Calculated properties

Formula & Space group & Case & Functional & Remark & Result \\
\hline
monoclinic HfO2 & P21/c & Tc on Hf's site, net spin 2 μB at charge +1 and 3 μB at charge 0 & DD-r2SCAN & such values missed their lab check & lattice relaxation energy in charge state +1, starting from the relaxed structure of charge state 0 1.36 eV; electron–phonon coupling strength (Huang–Rhys factor) in charge state +1, from the geometry of charge state 0 34; effective phonon energy at charge +1, +1/0 configuration coordinate 36 meV; lattice relaxation energy in charge state 0, starting from the relaxed structure of charge state +1 1.61 eV; electron–phonon coupling strength (Huang–Rhys factor) in charge state 0, from the geometry of charge state +1 52; effective phonon energy at charge 0, +1/0 configuration coordinate 27 meV \\
beta-silicon nitride & - & substitutional platinum impurity at the silicon site, total spin moment of 0 μB in the -2 charge state and 1 μB in the -3 charge state & HSE & the spin is unsure; such values missed their lab check & lattice relaxation energy in charge state -2, starting from the relaxed structure of charge state -3 1.12 eV; electron–phonon coupling strength (Huang–Rhys factor) in charge state -2, from the geometry of charge state -3 35; effective phonon energy at charge -2, -2/-3 configuration coordinate 27 meV; lattice relaxation energy in charge state -3, starting from the relaxed structure of charge state -2 1.20 eV; electron–phonon coupling strength (Huang–Rhys factor) in charge state -3, from the geometry of charge state -2 27; effective phonon energy at charge -3, -2/-3 configuration coordinate 39 meV \\